First-principles data

When trigonal CdSiMoO₆ [P312] (+3.6% uniaxial strain along [1-100], other dimensions held) is calculated with HSE06@PBE, the calculated band-gap energy is 3.46 eV.
We ran DFT-PBEsol on ScGaSb2 [C2221] and found that its formation energy per atom is -0.49 eV atom⁻¹.
When orthorhombic ordered W₀.₂Mo₀.₈C [Amm2] (+1.6% biaxial strain in the (001) plane) is calculated with DFT-PBEsol, the average DOS within approximately ±0.2 eV of the Fermi level is 0.206 states/eV per atom, the strain energy Es is 13.17 meV per atom and the half-trace of the in-plane stress tensor (compression negative) is 12.77 GPa.
When simple cubic elemental silicon is calculated with DFT (LDA) (remark: doubtful), the Fermi velocity averaged over the Fermi surface is 13.33 10⁵ m/s.